According to DD-PBE0 on HSE06 geometries, the Si-Y pair (Si_Hf–Y_Hf) in hafnium dioxide (HfO2) (space group No. 29) (charge 0, spin 1/2, about C1 symmetry, nucleus: Hf with 7 O at 2.03 to 2.37 Å, 2.05 Å from the atom with the most spin) (remark: a lower, rearranged state exists; the electron may be partly the host's own) has an atomic spin population (Voronoi partitioning) of -0.007 electrons.
According to PBEsol, polar orthorhombic (Pca21) HfO2 with Lu on 6.25% of the cation sites and compensating vacancies on 1.56% of the O sites ((111) film at +2% biaxial strain, one quasi-random Hf30Lu2O63 cell, uniform polarization reversal through the tetragonal structure) (remark: the same calculation in r2SCAN+rVV10 missed its lab check; real films switch at far lower fields) has an intrinsic coercive field from max. dE/dP along the path, forward switching of 10.0 MV/cm and an intrinsic coercive field from max. dE/dP along the path, backward switching of 11.0 MV/cm.
At the RPBE level, Zn at a (20-21)[1-210] STGB in hcp Ru (1.39 solute atoms per nm²) (remark: the same calculation in r2SCAN missed its lab check) shows a minimum segregation energy over all sites, relative to the most stable bulk Ru site (negative if bound) of -0.73 eV.
At the r2SCAN level, an extra Co atom in hydrogenated amorphous silicon carbonitride (SiCN:H) with 21% H (charge -1, Fermi level at mid-gap, mean over cells' lowest sites) (remark: not checked against measurements; the glass is a bond-switching model; the guest binds to a flaw of the glass in some cells; the glass settled further in some cells) shows a solution energy referenced to bulk Co of 0.99 eV and a formation energy with μ_Co set to the energy of an isolated Co atom of -3.63 eV.
At the TASK level, an interstitial O defect in the near-interface region of an amorphous HfO2/monolayer WSe2 stack (0.1 Å into the monolayer WSe2 from interface 1, bonded to 1 Hf + 1 Se at charge 0, bonded to 3 Hf at charge -2) (remark: one site in one model; shallow levels aren't counted; the defect moves or rebonds away from this site; its depth differs with its charge) shows an energetically favored charge state across the whole bandgap of monolayer (ML) WSe2 of -2 e.
At the HSE06-D3(BJ)//r2SCAN+rVV10 level, the reaction Si-H* + SiMe3(NHSiMe3) → Si-NHSiMe3* + SiHMe3 (ligand's swap with surface hydrogen) on H-terminated Si(100)-(2×1) with one H per dimer atom (1.18 nm² cell) (remark: its k-points omit Γ, so the gap may be too wide) shows an E_LUMO of the reacted slab vs. vacuum (any gas-phase product removed) of -3.03 eV.
At the one-shot HSE06 on r2SCAN+rVV10 orbitals and geometries level, an unsupported (0001) slab of corundum-type α-Al2O3 (space group R-3c) containing 7 cation layers (indexed on a 4.8 × 4.8 × 13.0 Å cell, 2×2 cell, bare, doped with 1 In for Al per 78 Å² cell, dopants in the second cation layer) (remark: the same calculation in r2SCAN+rVV10 missed its lab check) shows a ΔE_seg(In) relative to the middle of the film, < 0 if favorable of -0.167 eV per In.
According to r2SCAN, an In atom (neighbours O at 2.06, 2.07, 2.12, 2.12 and 2.40 Å; nearest metal Ga at 3.17 Å; 3.98 Å from the defect) at an O vacancy with one H 2.4 Å away (charge 0; as H on metal; the missing O was bonded to 3 In and 1 Ga; the metals nearest to the vacant site are Ga at 1.6 Å, In at 2.3 Å, In at 2.5 Å, In at 3.6 Å and Ga at 3.8 Å) in a-InGaZnO (In:Ga:Zn = 3:1:1) (remark: not checked against measurements; a learned potential made the glass; it may ionize in a larger cell; this method's Ga and In couplings were 30 to 70% too small in two measured radicals; the isotropic part lacks core polarization; this form is never the stable one in HSE06) has an A_iso(¹¹⁵In) of 149 MHz, a principal ¹¹⁵In hyperfine coupling constant of least magnitude of 145 MHz, a principal ¹¹⁵In hyperfine coupling constant of intermediate magnitude of 146 MHz and a principal value of A(¹¹⁵In) with the largest magnitude of 155 MHz.
According to r2SCAN-D4/SMD//B3LYP-D4, aqueous Si–N cleavage of the Si(NH2)2F-NHSiH3 cluster model of SiN_x with water as the reactant and H3PO4 as the promoter (3 further explicit waters, etchant at 1 mol/L, an alternative to the lowest path found, associative path) (remark: this method missed its lab check; ωB97M-V's Si-N barriers are far below those from measured etch rates) has a Δ‡G at 25 °C (greatest increase from the reactants or any preceding local minimum) of 63.7 kJ mol⁻¹.
According to r2SCAN, an O atom (bonded to 2 Ga and 1 Zn; 2.65 Å from the defect) at an O vacancy with one H 3.7 Å away (charge -1; as H on metal; the missing O was bonded to 1 Ga and 3 Zn; the metals nearest to the vacant site are Ga at 1.3 Å, Ga at 1.7 Å, Zn at 2.3 Å, Zn at 3.3 Å and Zn at 3.4 Å) in a-InGaZnO (In:Ga:Zn = 1:3:6) (remark: such values missed their lab check; a learned potential made the glass; metals trap two of the electrons, and in HSE06 such forms are almost never as stable as charge +1) has an electric quadrupole coupling constant C_Q of the O-17 nucleus of 4.13 MHz and a η_Q of 0.42.
According to r2SCAN, N on S's site next to N on S's site in 2H-WS2 (space group P63/mmc) (2H polytype, at the measured lattice, charge 0, Cs symmetry, local vibrational mode: the 6th highest of 8, shared by the defect's N and N) has a harmonic wavenumber shift Δν for double ¹⁵N-for-¹⁴N substitution of the defect's two nitrogen atoms of -18.4 cm⁻¹.
According to r2SCAN on r2SCAN+rVV10 geometries, the reaction Se-Se + HCl → Se-Cl + H-Se of one molecule with one Se-Se bond in amorphous GeSe2 (at one 2.35 Å bond picked as typical, with the attacked Se bonded to 1 Se and 1 Ge, and the leaving Se to 1 Se and 1 Ge at an angle of 99° to the bond) (remark: not checked against measurements; a learned potential made the glass) has a reactant complex energy with respect to the isolated molecule and the empty glass of -0.22 eV.
At the HSE06 level, interstitial H near the Al2O3/Al0.25Ga0.75N(0001) interface (4.6 Å into the amorphous Al2O3 from interface 2, the N face, (000-1), of Al0.25Ga0.75N against Al2O3, bonded to 1 O at charge +1, bonded to 1 Al at charge -1, Fermi level at the VBM of Al0.25Ga0.75N, against H2 molecules) (remark: one site in one model; not checked against measurements) shows an E^f (q = 0) of 2.47 eV and an E^f (q = -1) of 3.91 eV.
According to r2SCAN on HSE06 geometries, the F-Sc pair (F_O–Sc_Hf) in hafnium zirconate (HfZrO4) (space group No. 7) (polar orthorhombic phase, Hf and Zr in alternate (001) planes, charge -1, spin 1/2, on the O site with 2 Hf and 1 Zr at a mean 2.11 Å, about C1 symmetry, nucleus: Zr with 7 O at 2.02 to 2.30 Å, 3.52 Å from the atom with the most spin) (remark: hardly checked against measurements for such a metal; much of the isotropic part may be the PAW potential's error; the isotropic part is numerically unsure by about 3 MHz; the orbital term is left out, and may be large; the isotropic part lacks core polarization; in a test radical the isotropic part was over 25% off the all-electron value) has an isotropic hyperfine parameter a for zirconium-91 of -6.00 MHz.
According to r2SCAN, SiGe (F-43m) with V replacing 1.56% of the Si atoms (3.7×10²⁰ cm⁻³) (ordered alloy, periodic array of neutral dopants, at the undoped r2SCAN lattice) (remark: the same calculation in HSE06 missed its lab check) has a change in conductivity effective mass on including SOC (pristine host, rigid-band model, same hole density) of 14 %.
According to r2SCAN, an In atom (neighbours O at 2.12, 2.17, 2.18, 2.22 and 2.38 Å; H at 1.95 Å; nearest metal In at 3.06 Å; 1.92 Å from the defect) at an O vacancy holding one H (charge +1; as H on metal; the missing O was bonded to 3 In; nearest metals In at 1.9 Å, In at 2.0 Å, In at 2.1 Å, In at 3.6 Å and In at 3.7 Å) in In-Zn-O in the amorphous phase (In:Zn at. ratio 5:1) (remark: not checked against measurements; a learned potential made the glass; without the cell's charged background, about 0.2 eV higher per unit of positive charge; with the core hole its sign may differ) has an In 1s XPS binding energy shift (initial-state approximation) referenced to the mean of all In sites in the defect-free film of 0.60 eV and an initial-state In 1s core-level binding energy shift relative to the same atom in the defect-free structure of 0.41 eV.
According to PBE0-D3(BJ), the gas-phase reaction Hf(OMe)3(OSiMe3) → Hf(OMe)3 + OSiMe3 (remark: not checked against measurements) has an entropy of reaction, ΔS_rxn (T = 298 K, P = 1 bar) of 193 J/(mol K).
According to r2SCAN, a Ge-centred dangling bond with Si₂Ge back-bonds near the SiO2/Si0.5Ge0.5(001) interface with Si0.5Ge0.5 at its own relaxed lattice constant (0.9 Å into the Si0.5Ge0.5 from interface 1, total charge 0, reaction: Ge-H + H′2 → Ge-H′ + HH′) (remark: one path at one site in one model; the same calculation in HSE06 missed its lab check) has a ΔE_rxn of 0.00 eV.
At the HSE06 on r2SCAN geometries level, an O atom (bonded to 3 In at 2.05 to 2.14 Å) in a-InGaZnO (In:Ga:Zn = 2:1:3) (defect-free, quenched sample 7) (remark: such values missed their lab check; a learned potential made the glass) shows an electric quadrupole coupling constant C_Q of the O-17 nucleus of 3.63 MHz.
According to optB88-vdW//rev-vdW-DF2, the reaction AlCl3* → AlCl2* + Cl* on Al/Ni-terminated NiAl(110) precovered with 3.0 (EtCp) per nm² (1.64 nm² cell) (remark: the same calculation in rev-vdW-DF2 missed its lab check on clean surfaces' barriers; any barrier to entering the layer is left out) has a transition-state energy referenced to the vapour-phase reactant of -0.96 eV.
At the r2SCAN on r2SCAN+rVV10 geometries level, a surface Mo atom (bonded to H and 10 Mo, and to C of the adsorbate; level with the adsorbate-free surface's top heavy atom) beside reacted Hf(MeCp)2Me(OMe) (rearranged) on pristine molybdenum (110) substrate (coverage 0.65 per nm²) (remark: other products may be lower) shows an initial-state Bader charge of Mo (no core hole) of 0.15 e and a Bader atomic charge q(Mo) in the core-hole final state, hole charge counted of -0.30 e.
According to DD-r2SCAN, the B-vacancy pair (B_C–V_Si) in 4H-carborundum (on the hexagonal site of Si and the quasi-cubic site of C, net spin 1 μB at charge +2 and 0 μB at charge +1, in a metastable form at charge +1) (remark: it has rearranged away from the named sites; a lower state was found; one charge is never the lowest (negative U); the same atoms are lower as another defect) has an ε(2+/+) − E_v of 1.51 eV and an E_c − ε(2+/+) of 2.00 eV.
At the harmonic transition-state theory on rev-vdW-DF2 level, the reaction SiH2Cl2* → SiHCl2* + H* on Si-terminated CoSi2(111) precovered with 2.7 Me-amd per nm² (1.49 nm² cell, Me-amd: N,N'-dimethylacetamidinate) (remark: this method missed its lab check on clean surfaces' barriers; the layer has a lower arrangement that the search missed; any barrier to entering the layer is left out) shows a base-10 logarithm of the reaction probability per incident gas molecule at 300 °C, if not blocked by the layer of 0.0.
At the r2SCAN level, polar orthorhombic HfO2 with Ce substituting for 12.5% of the cations (clamped to the polar phase's (001) plane at -2% biaxial strain, in its own lowest orientation, one quasi-random Hf28Ce4O64 cell) (remark: not checked against measurements) shows an energy relative to the polar o-phase (Pca2_1) film of -23.6 meV per formula unit.
At the r2SCAN+rVV10 level, perovskite-type BaTiO3 in which bismuth replaces 2 of the barium atoms and scandium replaces 2 of the titanium atoms in 8 formula units (one quasi-random cell, stress-free, space group Cm) (remark: not checked against measurements) shows an effective number of nearest neighbors around Ba of 11.6, a max. Ba displacement from ideal site of 0.17 angstrom, an average bond length d_av of Ti of 1.921 angstrom, a minimum first-shell bond length R_min of Ti of 1.781 angstrom, an effective number of nearest neighbors around Ti of 4.8 and a max. Ti displacement from ideal site of 0.27 angstrom.
At the RPBE on r2SCAN geometries level, Fe diffusing by the vacancy mechanism in platinum dialuminide (PtAl2) (space group No. 225) (on Al's site, paired with a vacancy of Al, rich limits set by the pure elements or spontaneous vacancies, ignoring other compounds) (remark: the same calculation in r2SCAN missed its lab check; diffusion in real samples may be far faster) shows an E_a for diffusion, equilibrium c_v, Pt-rich of 1.67 eV and an E_a for diffusion, equilibrium c_v, Al-rich of 2.99 eV.
At the HSE06 ΔSCF on r2SCAN geometries level, an O atom (of a hydroxyl; neighbours In at 2.10 Å (which has 5 O), In at 2.20 Å (6 O); H at 1.008 Å; 1.01 Å from the defect) at interstitial H (charge +1; as a hydroxyl; nearest metals Zn at 2.5 Å, In at 2.6 Å, In at 2.7 Å, Zn at 2.9 Å and In at 3.1 Å) in a-InGaZnO (In:Ga:Zn = 2:1:2) (remark: a learned potential made the glass; without the cell's charged background, about 0.2 eV higher per unit of positive charge) shows an O 1s core-level binding energy shift relative to the O average in the defect-free film of 1.00 eV.
At the CCSD(T)//ωB97X-D3(BJ) level, the gas-phase dissociative electron attachment e⁻ + VCl3(SMe) → VCl2(SMe) + Cl⁻ (remark: not checked against measurements; some of this molecule's thresholds have a large triples correction) shows a 0 K thermochemical limit for the reaction of 0.06 eV.
According to HSE06 on r2SCAN geometries, a Zn atom (bonded to 4 O; 2.84 Å from the defect) at an O vacancy with one H 2.4 Å away (charge -1; as H on metal; the missing O was bonded to 3 Ga; the metals nearest to the vacant site are Ga at 1.5 Å, Ga at 1.7 Å, Ga at 2.1 Å, Ga at 3.1 Å and Zn at 3.4 Å) in amorphous Ga-Zn oxide (Ga:Zn = 5:1) (remark: such values missed their lab check; a learned potential made the glass; metals trap two of the electrons) has a ⁶⁷Zn NMR quadrupolar coupling parameter C_Q of -17.5 MHz.
At the r2SCAN level, an O atom (bonded to 3 In and 1 Zn; 3.06 Å from the defect) at an O vacancy with one H 2.2 Å away (charge -1; as H on metal; the missing O was bonded to 2 In and 2 Ga; the metals nearest to the vacant site are In at 1.5 Å, Zn at 1.7 Å, In at 2.3 Å, Ga at 2.8 Å and Ga at 3.7 Å) in a-InGaZnO (In:Ga:Zn = 4:2:3) (remark: such values missed their lab check; a learned potential made the glass; metals trap two of the electrons, and in HSE06 such forms are almost never as stable as charge +1) shows an electric quadrupole coupling constant C_Q of the O-17 nucleus of 2.02 MHz and a η_Q of 0.49.
At the rev-vdW-DF2 level, Mg on Se's site in free-standing monolayer 2H-WSe2 (remark: a lower bound, as the guest's own compounds aren't counted; not checked against measurements) shows an E_f(q = 0), W-rich, μ_Mg = μ(hcp Mg) of 2.34 eV and an E_f(q = 0), Se-rich, μ_Mg = μ(hcp Mg) of 3.08 eV.
According to HISS, the •Ga≡N3 defect near the interface of SiO2 on polar-face Al0.25Ga0.75N (0.6 Å into the Al0.25Ga0.75N from interface 1, the metal face, (0001), of Al0.25Ga0.75N against SiO2, total charge 0, reaction: among the atoms of Ga-H + HF, a step that breaks Ga-H and F-H and forms Al-F and H-H) (remark: one path at one site in one model; an end point may not be fully relaxed; the path dips below its start; not checked against measurements) has a ΔE_rxn of -0.51 eV.